Calculated properties

Si2H6* + Br* → SiH3SiH2* + HBr* step on Si-terminated TaSi2(10-12) bearing a Br precoverage of 7.9 atoms per nm², simulation cell of 1.53 nm² in the surface plane by harmonic transition-state theory on r2SCAN+rVV10//rev-vdW-DF2 (remark: the same calculation in rev-vdW-DF2 missed its lab check on clean surfaces' barriers; the surface itself rearranges; it may split as it lands; the layer rearranges into a higher form than its reference, and a lower one may exist; an adsorbed state may be short-lived; the layer has a lower arrangement that the search missed; the barrier may be too high, as the path starts above the reactants' lowest state; may include a further rebuilding of the surface) → lg(kf/s⁻¹) at 200 °C, site-normalised, unit coverages -8.9, lg(kf/s⁻¹) at 300 °C, site-normalised, unit coverages -5.5, lg(kf/s⁻¹) at 400 °C, site-normalised, unit coverages -3.0
cubic nickel disilicide (space group Fm-3m, No. 225), Mn_Ni defect, element-rich limits at μi = μi(pure element) or where a vacancy formation energy reaches zero, other compounds neglected by r²SCAN (remark: not checked against measurements) → heat of solution of bulk manganese at the Ni-rich limit -0.97 eV, heat of solution of bulk manganese at the Si-rich limit -1.31 eV
amorphous SiO2 surface with OH at an areal density of 4.1 nm⁻², Br atom (in a molecule with no bond to the surface; bonded to Ti; one of 4 alike) of intact adsorbed TiBr4, at a coverage of 0.69/nm² by r2SCAN on r2SCAN+rVV10 geometries (remark: one small patch, and a learned potential made the glass; the surface is metastable, as it has a lower form) → ground-state q_Bader(Br) -0.41 e, final-state Bader charge of Br, including the core-hole charge 0.16 e, extra electrons in the adsorbate's Bader volumes with the core hole relative to the ground state (overestimate of charge transfer) 0.06, difference between the highest and lowest initial-state Br 3d5/2 shifts of like atoms 0.18 eV
SiCl2OC(CH3)(CHC(CH3)(O)) adsorbed on Sc/Si-terminated ScSi(010) (axes c < a < b) by rev-vdW-DF2 → longest C-O bond length in the adsorbate 1.47 Å, O-Si bond length of the adsorbed species 1.72 Å, longest Si-Cl bond length in the adsorbate 2.40 Å
an extra La atom in amorphous HfSiO4, charge +3, mean over cells by DD-PBE0 on r2SCAN geometries (remark: not checked against measurements; a learned potential made the glass; a lower path may be missing; the glass settles at the lowest site, which raises the barrier) → diffusion barrier for 10 Å of travel starting at the global-minimum site 3.33 eV
α-AlF3(01-12) at its sixfold site, reaction Al* + 3 F* + 2 Hacnac(g) → Al vacancy + AlF(acnac)2(g) + 2 HF(g) (acnac = 4-iminopent-2-en-2-olate) at a top Al atom (originally bonded to 6 F), 1.92 nm² cell by RPBE//r2SCAN+rVV10 (remark: r2SCAN+rVV10 missed its lab check on which materials etch) → overall reaction energy, normalized per atom removed 3.02 eV
Ruddlesden-Popper Sr5Ti4O13 with 1 Sr replaced by Ba per 2 formula units, stress-free, space group Amm2, the ideal Ruddlesden-Popper cell's axes a ≤ b by PBEsol on r2SCAN+rVV10 geometries (remark: not checked against measurements; its symmetry isn't settled) → site-averaged aa component of the Sr Born effective charge tensor 2.48 e, mean Born effective charge Z*bb of Sr 2.48 e, mean Z*cc(Sr) 2.69 e, site-averaged aa component of the Ba Born effective charge tensor 2.78 e, mean Born effective charge Z*bb of Ba 2.78 e, mean Z*cc(Ba) 2.47 e
indium zinc oxide (amorphous, 1 In per 1 Zn), O atom (bonded to 2 In and 2 Zn; to 1 In and 2 Zn without the defect; 3.47 Å from the defect) at an O vacancy (charge +2; the missing O was bonded to 2 In and 2 Zn; nearest metals In at 2.2 Å, Zn at 2.3 Å, Zn at 2.5 Å, In at 2.7 Å and Zn at 2.9 Å) by HSE06 on r2SCAN geometries (remark: such values missed their lab check; a learned potential made the glass; includes a lasting rearrangement of the glass) → ¹⁷O quadrupolar coupling constant C_Q -1.06 MHz